Simulation summary

[DFT-r2SCAN] (110) Fr3IrF6 surface (#225), 6.8 Å thick layer (remark: doubtful: the cells may differ in a second way, such as a distortion that only some of them made, so their differences needn't come from the stated change): electron affinity χ = 1.2 eV
[DFT-PBEsol] wurtz-stannite Cu2HgSiSe4, Ga_Si center, 1 in every 4 substituted: ΔE_sub = -0.2 eV
[DFT-r2SCAN] paramontroseite vanadium dioxide (#62), Cr_V center, 1 in every 8 substituted: a-axis length = 9.234 Å, b lattice parameter = 2.852 Å, c = 4.805 Å, average nearest-neighbor distance at the 6-coordinate dopant site = 1.951 Å, change in average atomic volume = -0.052 %
[DFT-HSE06] (11-20) Li2BaSrSb2 surface (#164), 4.8 Å thick layer: ionization potential (IP) = 3.4 eV